Computed values

At the TM level, a (1 1 1)-oriented Fe<sub>3</sub>Sn surface [No. 221] (thickness t = 8.6 Å) shows a density of states within about 0.2 eV of the Fermi level of 0.677 states/eV per atom, a spin polarisation near the Fermi level of -21.22 % and a largest spin moment on one atom of 2.399 μB.
At the rev-vdW-DF2 level, a 2D slab of TaNbCSe<sub>2</sub> [No. 156] (3 ML) shows a density of states within about 0.2 eV of the Fermi level of 0.225 states/eV per atom.